First-principles data

Q: What does r2SCAN give for orthorhombic CuHgPtO₄ in Imma, no. 74?
A: The minimum Cu–O interatomic distance is 1.97 angstrom, the minimum Pt–O interatomic distance is 2.02 angstrom and the minimum Hg–O interatomic distance is 2.24 angstrom.

Q: What does r2SCAN+rVV10 give for C13H8Cl2N6O2 in P-1?
A: The minimum C–Cl interatomic distance is 1.73 angstrom.

Q: What does r2SCAN give for tetragonal CsRuIrAs₂ in I4̄m2, no. 119?
A: The minimum Ir–As interatomic distance is 2.43 angstrom, the minimum Ru–As interatomic distance is 2.43 angstrom and the minimum Cs–As interatomic distance is 3.72 angstrom.

Task: estimate the r2SCAN result for Sc3TaCo4 in Pmmm.
Answer: minimum Ta–Co interatomic distance 2.57 angstrom and minimum Sc–Co interatomic distance 2.69 angstrom

Task: estimate the r2SCAN+rVV10 result for monoclinic C₉H₇ClO₂ in P2₁/c, no. 14.
Answer: minimum H–O interatomic distance 1.01 angstrom, minimum C–H interatomic distance 1.09 angstrom, minimum C–O interatomic distance 1.23 angstrom, nearest-neighbour C–C distance 1.47 angstrom and minimum C–Cl interatomic distance 1.76 angstrom

Q: What does r2SCAN+rVV10 give for K(NH3)2Br in C2/c?
A: The minimum N–H interatomic distance is 1.02 angstrom, the minimum H–Br interatomic distance is 2.61 angstrom and the minimum K–N interatomic distance is 2.88 angstrom.

Task: estimate the r2SCAN result for cubic BiIrSe in P2₁3, no. 198.
Answer: minimum Ir–Se interatomic distance 2.57 angstrom and minimum Bi–Ir interatomic distance 2.70 angstrom

Q: What does r2SCAN give for monoclinic BaCa₂F₆ in C2/m, no. 12?
A: The minimum Ca–F interatomic distance is 2.20 angstrom and the minimum Ba–F interatomic distance is 2.62 angstrom.

Task: estimate the r2SCAN result for monoclinic YRuGe₂ in P2₁/m, no. 11.
Answer: minimum Ru–Ge interatomic distance 2.35 angstrom and minimum Y–Ge interatomic distance 2.98 angstrom

Q: What does r2SCAN+rVV10 give for CdPoAt in C2/m?
A: The minimum Cd–Po interatomic distance is 2.90 angstrom and the minimum Cd–At interatomic distance is 2.94 angstrom.

Q: What does r2SCAN+rVV10 give for cubic La₃Pd₃Bi₄ in I4̄3d, no. 220?
A: The minimum Pd–Bi interatomic distance is 2.84 angstrom and the minimum La–Pd interatomic distance is 3.11 angstrom.

Task: estimate the r2SCAN result for orthorhombic CaMg₂Ir in Pnma, no. 62.
Answer: minimum Mg–Ir interatomic distance 2.72 angstrom and minimum Ca–Ir interatomic distance 2.92 angstrom

Task: estimate the r2SCAN+rVV10 result for triclinic C₁₄H₁₂F₂N₂O₃ in P1̄, no. 2.
Answer: minimum H–N interatomic distance 1.02 angstrom, minimum C–H interatomic distance 1.08 angstrom, minimum C–O interatomic distance 1.22 angstrom, minimum C–F interatomic distance 1.35 angstrom and nearest-neighbour C–C distance 1.38 angstrom

Task: estimate the r2SCAN result for Ti2Co2In in Cmmm.
Answer: minimum Ti–Co interatomic distance 2.48 angstrom and minimum Co–In interatomic distance 2.56 angstrom

Task: estimate the r2SCAN result for hexagonal HfCuGa in P6̄m2, no. 187.
Answer: minimum Cu–Ga interatomic distance 2.43 angstrom, minimum Hf–Cu interatomic distance 2.74 angstrom and minimum Hf–Ga interatomic distance 2.81 angstrom

Q: What does r2SCAN give for tetragonal Ca₂NiPt₄Ge₃ in P4̄m2, no. 115?
A: The minimum Pt–Ge interatomic distance is 2.41 angstrom, the minimum Ni–Pt interatomic distance is 2.51 angstrom and the minimum Ca–Pt interatomic distance is 3.12 angstrom.

Q: What does r2SCAN give for hexagonal Nb₄Al₃ in P6/mmm, no. 191?
A: The nearest-neighbour Nb–Nb distance is 2.38 angstrom, the nearest-neighbour Al–Al distance is 2.59 angstrom and the minimum Nb–Al interatomic distance is 2.91 angstrom.

Task: estimate the r2SCAN+U result for CuGaCrO4 in P4122.
Answer: minimum Ga–O interatomic distance 1.84 angstrom, minimum Cr–O interatomic distance 1.94 angstrom and minimum Cu–O interatomic distance 1.98 angstrom

Task: estimate the r2SCAN+rVV10 result for monoclinic C₁₄H₁₁ClN₂O₄S in P2₁, no. 4.
Answer: minimum H–O interatomic distance 0.99 angstrom, minimum H–N interatomic distance 1.01 angstrom, minimum C–H interatomic distance 1.08 angstrom, minimum C–O interatomic distance 1.23 angstrom, nearest-neighbour C–C distance 1.38 angstrom and minimum O–S interatomic distance 1.45 angstrom

Q: What does r2SCAN give for monoclinic Cs₂Cu(CO₃)₂ in C2/m, no. 12?
A: The minimum C–O interatomic distance is 1.25 angstrom, the minimum Cu–O interatomic distance is 1.94 angstrom and the minimum Cs–O interatomic distance is 3.02 angstrom.

Q: What does r2SCAN give for cubic YPt₄In in F4̄3m, no. 216?
A: The nearest-neighbour Pt–Pt distance is 2.67 angstrom, the minimum Pt–In interatomic distance is 3.14 angstrom and the minimum Y–Pt interatomic distance is 3.15 angstrom.

Task: estimate the r2SCAN result for Cm(CN2)Cl in P21/m.
Answer: minimum C–N interatomic distance 1.21 angstrom, Cm–N nearest-neighbor distance 2.48 angstrom and Cm–Cl nearest-neighbor distance 2.94 angstrom

Q: What does r2SCAN give for RhIrPt2 in P4/nmm?
A: The minimum Rh–Ir interatomic distance is 2.69 angstrom, the minimum Ir–Pt interatomic distance is 2.71 angstrom and the nearest-neighbour Pt–Pt distance is 2.74 angstrom.

Q: What does r2SCAN+rVV10 give for La4TcCl5 in C2/m?
A: The minimum La–Tc interatomic distance is 2.57 angstrom and the minimum La–Cl interatomic distance is 2.89 angstrom.